{"compound": "interstitial N at the coincidence interface of C54 TiSi2(001) with Si-terminated 3C-SiC(111)", "system": "1 solute per 0.59 nm², 3:7 surface-cell coincidence, twist 10.7°, SiC strain 1.6% and 1%, axes set so that a < b < c", "method": "RPBE", "remark": "not checked against measurements; an idealized interface, with no sites tried inside the SiC", "segregation energy from an interstitial site in bulk TiSi2 (negative if bound) (most stable site) [eV]": -2.37}
{"compound": "hydrogen incorporated interstitially at the coincidence phase boundary between (001)-oriented TiSi2 in the C54 structure and Ti-terminated, (111)-oriented TiN", "system": "1 solute per 1.38 nm², 7:19 surface-cell coincidence, twist 4.2°, TiN strain -3.1% and -3.6%, axes set so that a < b < c", "method": "RPBE", "remark": "not checked against measurements; an idealized interface, with no sites tried inside the TiN; the host has moments that may be an artifact; the interface was relaxed in a higher electronic state", "segregation energy from an interstitial site in bulk TiSi2 (negative if bound) (most stable site) [eV]": -0.99}